ordered Cd$_{0.25}$Hg$_{0.75}$Se$_{0.5}$Te$_{0.5}$ [Cmm2], cell parameters taken from MgHg$_{3}$Se$_{2}$Te$_{2}$ | revPBE0 (remark: doubtful: the run may have ended in a false, metastable or unconverged electronic or spin state) | calculated band gap E$_{g}$ 0.43 eV
Hf$_{4}$AlN$_{2}$Te [P$\bar{6}$m2] | MACE-MPA-0 (machine-learned potential) | V/N 16.3 Å³ per atom